We ran r2SCAN+rVV10 on MoOCl4 adsorbed on dimerized Si(100)-(2×1) surface saturated with one Cl atom per dimer atom (1.18 nm² cell) and found that its shortest distance from the molecule's Mo to the surface's Cl is 3.33 Å.
We ran r2SCAN+rVV10 on MoOCl4 adsorbed on α-cristobalite SiO2(101) with 4.9 Cl per nm² (1.63 nm² cell) and found that its shortest distance from the molecule's Mo to the surface's Cl is 3.31 Å and its Bader net charge of the adsorbate is -0.02 e.